Calculated properties

formula & case & method & remark & result \\
\hline
Zn segregated at the Σ9 (221)[1$\bar{1}$0] symmetric tilt grain boundary in fcc Rh & substituting for Rh 1.7 Å from the boundary plane, one solute atom per 0.87 nm² & r2SCAN meta-GGA & this method missed its lab check & solute segregation energy, referenced to a substitutional site in bulk Rh (negative values favour segregation) -0.10 eV \\
Mn at the coincidence interface of Rh(111) with N-terminated WC-type TaN(0001) & one solute atom per 1.00 nm², matched at 16:13 surface cells, rotated by 13.9°, TaN strained by 1.5% and 1.5% & DFT (PBEsol) & not checked against measurements; an idealized interface, with no sites tried inside the TaN & ΔE$_{seg}$ for the most stable segregation site, bulk Rh substitutional reference (negative = attractive) -0.53 eV \\
Cl segregant at the O-terminated Rh(111)/SiO$_2$(0001) coincidence interface (SiO$_2$ as α-quartz) & most stable interstitial site that displaces no host atom, one solute atom per 0.81 nm², matched at 13:4 surface cells, rotated by 13.9°, SiO2 strained by -1.5% and -1.5% & r2SCAN meta-GGA & not checked against measurements; an idealized interface, with no sites tried inside the SiO2; a lower, rearranged form isn't counted & solute segregation energy, referenced to a substitutional site in bulk Rh (negative values favour segregation) -2.44 eV \\
Pt segregant at the Al-terminated Rh(111)/α-Al$_2$O$_3$(0001) coincidence interface & one solute atom per 0.75 nm², matched at 3:1 surface cells, rotated by 30°, Al2O3 strained by -2.2% and -2.2% & DFT (PBEsol) & not checked against measurements; an idealized interface, with no sites tried inside the Al2O3; the cell's two interfaces act on each other across the thin layer & ΔE$_{seg}$ for the most stable segregation site, bulk Rh substitutional reference (negative = attractive) 0.02 eV \\
Cu at the Rh(111)/N-terminated wurtzite AlN(000$\bar{1}$) coincidence interface & one solute atom per 0.75 nm², matched at 4:3 surface cells, rotated by 30°, AlN strained by -0.1% and -0.1% & DFT (PBEsol) & not checked against measurements; an idealized interface, with no sites tried inside the AlN & ΔE$_{seg}$ for the most stable segregation site, bulk Rh substitutional reference (negative = attractive) -0.54 eV \\